Simulation summary

MgCdZn2O4 (Cmmm), +1.5% shear strain between [010] and [001] / HSE06 / computed band gap 2.52 eV
ZrAgAu4 (F-43m) / HSE06 / density of states within about 0.2 eV of the Fermi level 0.518 states/eV per atom
Sr3PBr3 (Pm-3m) / SG4 / bulk modulus 34 GPa
Ag2AlBSe4 (I-4) / LDA (remark: doubtful) / hole mass (harmonic mean over directions) 0.696 m_e
MgCd5S6 (Cm), -3.6% biaxial strain in the (010) plane, other dimensions held / PET-MAD-S 1.6+D3(BJ) (machine-learned potential) / energy relative to the unstrained cell 28.22 meV/atom / mean in-plane stress, positive in tension -5.484 GPa
Au5AgAl (P4/mmm) / HISS+SOC (remark: doubtful) / density of states within about 0.2 eV of the Fermi level 0.253 states/eV per atom
1T-HfSe2 (P-3m1), -2.4% uniaxial strain along [11-20], other dimensions held / PET-OMAD-S+D3(BJ) (machine-learned potential) (remark: without LO-TO splitting) / top optical phonon 230 cm-1
HfAuAl (P-6m2) / PBEsol / volume 17.7 Å³/atom